Simulation summary

At the DD-PBE0 on HSE06 geometries level, an Y_Al-Y_Al pair in α-Al2O3 (charge -1, spin 1/2, about C1 symmetry, nucleus: Al with 6 O at 1.79 to 2.05 Å, 4.91 Å from the atom with the most spin) shows a quadrupole coupling constant CQ(²⁷Al) of -12.4 MHz and a net unpaired spin inside the atomic Voronoi polyhedron of 0.009 electrons.

According to HSE06 hybrid DFT, B on Al's site next to B on Al's site in wurtzite AlN (P63mc) (charge -1, spin 1/2, about C1 symmetry, nucleus: Al with 4 N at 1.88 to 2.01 Å, 3.18 Å from the atom with the most spin) (remark: this charge is never the stable one) has a quadrupole coupling constant CQ(²⁷Al) of 8.19 MHz, an asymmetry parameter η of 0.31, a net unpaired spin inside the atomic Voronoi polyhedron of 0.021 electrons, a net s-electron spin within the atom's projector augmented-wave sphere of 0.009 electrons, a PAW-sphere p spin population of the atom of 0.007 electrons and a d contribution to the site's PAW-sphere spin magnetisation of 0.001 electrons.